DFT results

hybrid DFT (HSE06) run on YScInN3 in P3m1, (11-20) surface, 8.4 Å film finished: computed smallest direct gap = 1.553 eV
PET-OMat-S (machine-learned potential) run on AgRh3 in Pm-3m finished: cell volume per atom = 15 Å³ per atom
DFT (r2SCAN) run on orthorhombic Ag3Sn, (100) facet, t_film = 7.2 Å finished: WF = 4.5 eV
r2SCAN+rVV10 run on YN in P63/mmc, O substituting for N, 1 in 24 (remark: doubtful: it includes the strain energy of another functional's geometry) finished: substitution energy E_sub = -2.9 eV
MACE-MPA-0 (machine-learned potential) run on TaWN2 in P3m1, (11-20) facet, t_film = 6.0 Å finished: γ_surf = 1.1 J/m²
MACE-MPA-0+D3(BJ) (machine-learned potential) run on InGaN2 in P3m1, carbon at the nitrogen position (C_N) (site 2 of 6), on 1 of 18 sublattice sites finished: substitution energy E_sub = 2.5 eV
SevenNet-0 (machine-learned potential) run on WP in P-6m2, neutral phosphorus-on-tungsten antisite defect (P_W), 36-atom simulation cell, P-rich chemical potentials finished: energy of formation = 0.2 eV
DFT (PBE) run on HfTiO4 in C2/m, (100) facet, t_film = 6.1 Å finished: mean nearest-neighbour (NN) spacing = 1.912 Å, geometric slab thickness excluding atomic radii = 6.148 Å, separation of the closest pair of atoms = 1.827 Å
DFT (PBEsol) run on Li2TaNbO6 in R3, neutral lithium monovacancy (V_Li) (site 1 of 2), 40-atom simulation cell finished: mean radial shift ⟨Δr⟩ of the defect's first neighbours (negative if inward) = 0.109 Å, largest displacement of a host atom = 0.144 Å
PET-MAD-S 1.6 (machine-learned potential) run on Y4AgHg2In in R-3m, (11-20) facet, t_film = 12.9 Å finished: γ_surf = 1.0 J/m²
DFT (LDA) run on B2NP in R3m, (11-20) surface, 4.3 Å film finished: WF = 5.7 eV
WC run on Hf2ZrTiO8 in I-4 (remark: doubtful: it includes the strain energy of another functional's geometry) finished: HfZrO4–HfTiO4 mixing energy (I41/a endmembers as reference) = 3.557 meV/atom